formula & symmetry & case & functional & remark & result \\
\hline
Cu3Au-type ZnPt3 & - & - & MS2 & doubtful & Fermi velocity averaged over the Fermi surface 4.405 10⁵ m/s \\
monoclinic Al5GaN3P3 & Cm & - & DFT (PBEsol) & - & minimum first-shell distance around P 2.235 angstrom; d_max from P to its first coordination shell 2.445 angstrom \\
orthorhombic zirconium niobium nitride (ZrNbN2) & Amm2 & - & DFT (PBE) & - & density of electronic states g(E) within roughly 0.4 eV on either side of the Fermi level 0.380 states/eV per atom \\
hollandite Ir4KO8 & I4/m & -1% isotropic strain within the (001) plane & PET-OMAD-S (machine-learned potential) & - & energy relative to the unstrained structure 1.532 meV per atom; direction-averaged in-plane stress σip (positive for tension) -2.018 GPa \\